{"formula": "reaction 2 RhH(PF3)4(g) + 9 Al(CH3)3(g) + 7/2 H2(g) → Rh2Al9(s) + 8 PF3(g) + 18 CH3(g) + 9 CH4(g)", "xc": "r2SCAN+rVV10//rev-vdW-DF2", "remark": "this method missed its lab check, putting depositions too far uphill", "electronic energy of reaction [eV]": 22.60, "reaction free energy ΔG(T = 200 °C, pi = 1 bar for each gas) [eV]": 8.84, "reaction free energy ΔG(T = 300 °C, pi = 1 bar for each gas) [eV]": 6.24, "reaction free energy ΔG(T = 400 °C, pi = 1 bar for each gas) [eV]": 3.71}
{"formula": "ring cleavage of surface-bound cyclo[C(CHC)CHCHCHCH] to give the open-chain species CHCHCHC(CH)CHC* on Ru(0001)", "xc": "optB88-vdW//rev-vdW-DF2", "remark": "not checked against measurements", "ΔE_rxn (species adsorbed separately) [eV]": 0.44}
{"formula": "MoP", "sg": "P-6m2", "case": "free-standing wire, 0.63 nm across and running along [10-10],, 12-atom Mo6P6 repeat unit, axial transport at 300 K", "xc": "RPBE on rescaled r2SCAN geometries", "remark": "not checked against measurements; partly reconstructed from the ideal cut", "ballistic conductance Gb with EF shifted by -0.2 eV [G₀]": 1.99, "ballistic conductance Gb with EF shifted by -0.1 eV [G₀]": 2.00, "ballistic conductance Gb with EF shifted by +0.1 eV [G₀]": 1.52, "ballistic conductance Gb with EF shifted by +0.2 eV [G₀]": 0.807}
{"formula": "CoSi2(111) without adsorbates, its outer trilayer consisting of one Co plane between two Si planes", "case": "C atom (bonded to 3 H and C) of intact adsorbed EtCOOH, surface coverage 0.91 nm⁻²", "xc": "r2SCAN on r2SCAN+rVV10 geometries", "remark": "at best metastable, as a reacted form is lower", "ground-state q_Bader(C) [e]": 0.04}
{"formula": "aluminum substituted for nickel at the coincidence interface of NiAl(110) and oxygen-terminated alpha-quartz SiO2(0001)", "case": "1.74 nm² per antisite atom, 15:8 surface unit cells, rotation angle 30°, misfit strains of 2.9% and 0.8% taken up by SiO2", "xc": "RPBE", "remark": "not checked against measurements; an idealized interface, with no sites tried inside the SiO2; the partner has distorted", "E_seg,min (from a substitutional site in bulk NiAl, negative if bound) [eV]": -2.41}
{"formula": "c-Si", "case": "point defect Co_{Si}, charge -2, spin 3/2, about Td symmetry, nucleus: Si with 4 Si at 2.35 to 2.36 Å, 7.71 Å from the atom with the most spin, mean of 12 alike", "xc": "HSE06", "remark": "sensitive to the k-mesh; the isotropic part lacks core polarization", "isotropic HFCC of ²⁹Si [MHz]": -1.44, "silicon-29 dipolar hyperfine coupling constant (A∥ − A_iso)/2 [MHz]": -0.21}
{"formula": "BCl3 adsorbed on dehydrated a-SiO2 with strained, exposed Si sites and a free OH density of 1.4 nm⁻²", "case": "molecular adsorption, coverage 0.69 nm⁻²", "xc": "rev-vdW-DF2//r2SCAN+rVV10", "remark": "the same calculation in r2SCAN+rVV10 missed its lab check; one small patch, and a learned potential made the glass; the surface is metastable, as it has a lower form; at best metastable, as a reacted form is lower in r2SCAN+rVV10", "E_ads (negative for stable adsorption) [eV]": -0.41}
{"formula": "F⁻-induced B–N bond scission in the SiBN model cluster B(OH)2-NHSiH3 in water", "case": "extra explicit waters: 3, etchant: 1 M, mechanism: associative", "xc": "ωB97M-V/SMD//B3LYP-D4", "remark": "this method missed its lab check; in ωB97M-V/SMD it lies below a neighboring minimum, so is no barrier from that side", "ΔG‡(TS2, H transfer) measured from the separated reactants at 25 °C [kJ mol⁻¹]": 65.8}
{"formula": "5-layer stack of WS2 in AbA CaC BcB AbA BaB stacking", "case": "stacking notation starts at the bottom, capitals mark anions", "xc": "r2SCAN+rVV10", "lattice parameter fixed to that of the isolated monolayer [Å]": 3.173}
{"formula": "Pca2_1 Hf0.5Zr0.5O2 (001) slab in vacuum (6 cation layers)", "case": "polar direction c, Hf/Zr/Hf/Zr plane sequence, per 26 Å² cell the positive face gains 1 F⁻ and the negative face has as many O replaced with F", "xc": "r2SCAN+rVV10", "remark": "not checked against measurements", "cation layer 1–2 spacing change vs. bulk (layer 1 at the positive polar face) [%]": -5.5, "cation layer 2–3 spacing change vs. bulk (layer 1 at the positive polar face) [%]": -0.7, "cation layer 3–4 spacing change vs. bulk (layer 1 at the positive polar face) [%]": -0.7, "cation layer 4–5 spacing change vs. bulk (layer 1 at the positive polar face) [%]": 0.5, "cation layer 5–6 spacing change vs. bulk (layer 1 at the positive polar face) [%]": -1.0}
{"formula": "wurtzite GaN", "sg": "P63mc", "case": "Cu on Ga's site, charge -1, 1 unpaired electron, no free-carrier scattering, 1e20 defects/cm³, 300 K, relaxation-time approximation", "xc": "HSE06 (partly with r2SCAN force constants) + T-matrix and Boltzmann transport", "remark": "the same calculation in r2SCAN missed its lab check on dopants that give free carriers; the defect's scattering is probably a little low; leaves out scattering by the defect's spin or reorientation", "frequency below which phonons contribute 50% of κL [THz]": 4.6, "phonon mean-free-path threshold below which 50% of heat conduction occurs [nm]": 100}
{"formula": "gaseous ZnH(OSiMe3)⁻", "case": "doublet, anion of: hydrido(trimethylsiloxo)zinc", "xc": "ωB97X-D3(BJ)", "q_Hirshfeld(Zn) [e]": -0.10, "net Hirshfeld charge on the single-atom hydrogen ligand of the central zinc [e]": -0.24, "Hirshfeld charge on the trimethylsiloxo ligand [e]": -0.66, "net Hirshfeld spin population at the Zn site": 0.81, "Hirshfeld Nα − Nβ for the terminal H on the central Zn": 0.11, "Hirshfeld spin population on the trimethylsiloxo ligand": 0.08}
{"formula": "hydroxylated monoclinic HfO2(-111), with 2.3 terminal OH and 2.3 bridging OH per nm²", "case": "C atom (bonded to O and W; one of 5 alike) of intact adsorbed W(CO)6, coverage 0.76 per nm²", "xc": "r2SCAN ΔSCF on r2SCAN+rVV10 geometries", "remark": "its lab check passed, but had no case like this; a bond of the surface opens", "BE(C 1s) relative to E_vac of the surface prior to adsorption (single-line experimental calibration) [eV]": 291.62}
{"formula": "one Ag atom on a suspended 1H-MoS2 monolayer having a single upper-face S vacancy, with 6% biaxial tensile strain", "xc": "HSE06+rVV10 on r2SCAN+rVV10 geometries", "remark": "not checked against measurements; from below, a trap on the path costs more to leave", "activation energy for passing through the sheet from above, starting from the landing site [eV]": 1.69, "crossing barrier from the lower face to the upper face, with the landed adatom as initial state [eV]": 0.78}
{"formula": "gas-phase fragmentation of the PtCl3⁻ anion to PtCl2⁻ and atomic chlorine", "xc": "ωB97M-V//ωB97X-D3(BJ)", "remark": "not checked against measurements", "dissociation energy at 0 K [eV]": 2.48}
{"formula": "4-cation-layer CeO2(111) slab (fluorite, Fm-3m) in vacuum", "case": "without adsorbed species", "xc": "one-shot HSE06 on r2SCAN+rVV10 orbitals and geometries", "remark": "not checked against measurements; one-shot gaps come out too wide in this compound; the k-mesh can miss a band edge", "electron affinity averaged over both surfaces [eV]": 2.73, "theoretical band-gap energy (counting any surface states) [eV]": 4.42}
{"formula": "clean Co(0001) surface", "case": "C atom (bonded to O and 2 C, and to Co of the surface; one of 2 alike) of intact adsorbed acetylacetone (enol), surface coverage 1.19 nm⁻²", "xc": "PBEsol ΔSCF on r2SCAN+rVV10 geometries", "remark": "not checked against measurements", "core-level C 1s binding-energy shift (relative to C bonded to O and 2 C in gaseous Hacac, 1.31, 1.38 and 1.49 Å from its heavy neighbours, after adding the adsorbate-free surface's work function) [eV]": -2.21}
{"formula": "interstitial H in a non-crystalline In-Ga-Zn mixed oxide (In:Ga:Zn = 2:2:1 by moles of metal)", "case": "mean value over samples", "xc": "HSE06 + transition-state theory with r2SCAN prefactors", "remark": "a learned potential made the glass; the activation energy is too high, to judge by measurements", "log10 D (cm²/s) at 100 °C, EF at the CBM, with trapping in charge state -1": -18.4, "log10 D (cm²/s) at 200 °C, EF at the CBM, with trapping in charge state -1": -14.8, "log10 D (cm²/s) at 300 °C, EF at the CBM, with trapping in charge state -1": -12.5, "log10 D (cm²/s) at 400 °C, EF at the CBM, with trapping in charge state -1": -10.8}
{"formula": "gaseous LiCl", "case": "name: lithium chloride", "xc": "ωB97M-V//ωB97X-D3(BJ)", "AEA [eV]": 0.43}
{"formula": "AlSb", "sg": "F-43m", "case": "point defect Mo_{i}", "xc": "HSE06", "remark": "a lower state may be missing; this method missed its lab check on levels", "zero-phonon line (ZPL) for electron capture at q = +1 [eV]": 1.23, "reorganisation energy λ for electron capture by a centre of charge +1 [eV]": 0.13, "avg. phonon energy (e⁻ capture at q = +1) [meV]": 31, "HR factor S, lower limit (e⁻ capture, charge state +1)": 4.4, "classical electron capture barrier for charge state +1 [eV]": 2.22, "PL peak position for radiative electron capture by the +1 charge state [eV]": 1.09}
{"formula": "bare Au(111)", "case": "ordered monolayer of the phosphonic acid C8H19O3P (R-PO(OH)2 → RPO3* + H2, R = octyl), 3.43 molecules per nm², 1 per cell", "xc": "BEEF-vdW on rev-vdW-DF2 geometries", "remark": "this kind of calculation missed its lab check; such changes were mostly too negative; without the herringbone reconstruction", "WF shift vs. uncoated substrate [eV]": 0.23}
{"formula": "the reaction Me-amd* → CH3NC(CH2)NCH3* + H* on Si-terminated NiSi2(111)", "case": "Me-amd: N,N'-dimethylacetamidinate", "xc": "RPBE//rev-vdW-DF2", "barrier height from the adsorbed reactant to the transition state [eV]": 1.16}
{"formula": "H-terminated InN(0001) apart from the reaction site", "case": "reaction In(CH3)3(g) + NH2* → NH(In(CH3)2)* + CH4(g) (exchange with a surface group; the two bonds swap partners) at a surface In atom, fractional H surface coverage 0.75, In-H at a neighbouring site, slab supercell with 1.30 nm² surface area per side", "xc": "transition-state theory on rev-vdW-DF2//r2SCAN+rVV10", "remark": "not checked against measurements; a lower path may exist; the surface rearranged as it relaxed", "common logarithm of the barrier-crossing frequency per free site, in s⁻¹, from the gas at 1 Torr and 400 °C": -4.6, "common logarithm of the barrier-crossing frequency per free site, in s⁻¹, from the gas at 1 Torr and 550 °C": -3.8, "common logarithm of the barrier-crossing frequency per free site, in s⁻¹, from the gas at 1 Torr and 700 °C": -3.2, "log10 k_ads→TS (k in s⁻¹) at 400 °C": 5.0, "log10 k_ads→TS (k in s⁻¹) at 550 °C": 6.3, "log10 k_ads→TS (k in s⁻¹) at 700 °C": 7.3}
{"formula": "polar orthorhombic (Pca21) Hf0.5Zr0.5O2 with Ca on 6.25% of the cation sites and compensating vacancies on 3.12% of the O sites", "case": "(111) film at -2% biaxial strain, one quasi-random Hf15Zr15Ca2O62 cell, single domain, axis 1 the long one and 3 along the polarization as counted from fluorite", "xc": "LDA", "remark": "not checked against measurements", "piezoelectric tensor element e33 [C/m²]": -2.06, "piezoelectric tensor element e31 [C/m²]": -0.06, "piezoelectric tensor element e32 [C/m²]": -1.95, "piezoelectric tensor element e15 [C/m²]": 0.01, "piezoelectric tensor element e24 [C/m²]": 0.70}
{"formula": "amorphous InGaZnO4 of low density (4.75 g/cm³)", "case": "Zn atom (neighbours O at 1.78, 1.79 and 2.34 Å; nearest metal In at 2.96 Å; 2.69 Å from the defect) at an O vacancy (charge +1; the missing O was bonded to 2 In and 1 Zn; nearest metals In at 2.0 Å, In at 2.5 Å, Zn at 2.7 Å, Ga at 3.3 Å and In at 3.6 Å)", "xc": "r2SCAN", "remark": "not checked against measurements; a learned potential made the glass; the isotropic part lacks core polarization; this form is never the stable one in HSE06", "a_iso(⁶⁷Zn) [MHz]": -31.3, "⁶⁷Zn hyperfine principal value (smallest in magnitude) [MHz]": -25.8, "⁶⁷Zn hyperfine coupling Ayy (intermediate-magnitude principal value) [MHz]": -29.5, "largest-magnitude principal value of the ⁶⁷Zn hyperfine tensor [MHz]": -38.6}
{"formula": "free-standing α-PbO2-type (Pbcn) TiO2(100) slab with 10 cation layers", "case": "orientation given in the axes of a 4.5 × 5.5 × 4.9 Å cell, both faces clean", "xc": "r2SCAN on r2SCAN+rVV10 geometries", "remark": "not checked against measurements; these methods wrongly put other TiO2 phases below rutile", "E − E_bulk(rutile, P42/mnm) [meV per cation]": 228.0, "E_bulk(parent crystal) − E_bulk(rutile, P42/mnm) [meV per cation]": -19.5}
{"formula": "α-quartz GeO2", "sg": "P3121", "case": "vacancy of O next to a vacancy of O, charge -1, spin 1/2, about C2 symmetry, nucleus: O with 2 Ge at 1.72 to 1.80 Å, 3.78 Å from the atom with the most spin, mean of 2 alike", "xc": "HSE06", "principal component of A(¹⁷O) with the smallest absolute value [MHz]": -41.0, "oxygen-17 hyperfine interaction tensor eigenvalue with the middle absolute value [MHz]": -41.3, "¹⁷O principal hyperfine coupling constant (largest in magnitude) [MHz]": -60.8, "core-polarization contribution to the ¹⁷O isotropic hyperfine coupling constant [MHz]": 4.53}
{"formula": "*CH3CH + *O → *CH3C + *OH on Rh(211)", "xc": "rev-vdW-DF2", "carbon-hydrogen distance in the activated complex (bond being broken) [Å]": 1.41, "TS H···O distance (bond formation) [Å]": 1.23, "rigid-slab imaginary frequency at the first-order saddle point, given as a positive number [cm⁻¹]": 1377, "net Bader charge of the adsorbate at the transition state [e]": -0.74, "change in forward activation energy on including zero-point energy [eV]": -0.15}
{"formula": "amorphous indium gallium zinc oxide with an atomic ratio of In:Ga:Zn = 3:2:1", "case": "Ga atom (bonded to 4 O at 1.82 to 1.89 Å), defect-free quenched configuration #1", "xc": "LAK on r2SCAN geometries", "remark": "such values missed their lab check; a learned potential made the glass", "gallium-71 quadrupolar coupling C_Q [MHz]": -11.6}
{"formula": "Mg/Si co-substituted wurtzite Al0.75Sc0.25N with cation-site fractions of 4.17% Mg and 4.17% Si", "case": "stress-free, Al32Sc12Si2Mg2N48 SQS supercell, one configuration", "xc": "HSE06", "remark": "the same calculation in r2SCAN+rVV10 missed its lab check", "high-frequency dielectric constant perpendicular to the c axis": 4.60, "ion-clamped dielectric constant parallel to c": 4.80}
{"formula": "Hf0.5Zr0.5O2, antipolar o-phase (Pbca), Ca on 3.12% of cation sites, 1.56% of O sites vacant for charge compensation and another 1.56% of O sites vacant without compensation", "case": "stress-free, Zr16Hf15CaO62 SQS supercell, one configuration", "xc": "HSE06 on r2SCAN+rVV10 geometries", "remark": "not checked against measurements", "highest occupied level relative to that of the polar Pca2_1 phase, aligned at the anions [eV]": 0.10, "CBM position referenced to the CBM of the polar Pca21 phase, using anion alignment [eV]": 0.07}
{"formula": "a shorted capacitor of monoclinic (P21/c) ZrO2 (001) between W(110) electrodes", "case": "8 cation planes thick, clamped to the polar phase's lattice, twofold axis a along the polar phase's long axis, bcc W strained to fit the film, abrupt single-domain model", "xc": "r2SCAN+rVV10", "remark": "not checked against measurements", "zero-field surface-normal polarization of the local structure at mid-thickness (cubic fluorite taken as P = 0) [μC/cm²]": 0.0, "electric displacement field at the center of the film [μC/cm²]": 0.1, "mid-film ε⊥ (vs. bulk clamped to the film's in-plane lattice) [%]": 0.5}